Computed values

We ran r2SCAN on YRh2Pt5Al4 (I4/mmm) and found that its net moment is 0.00 μB per atom.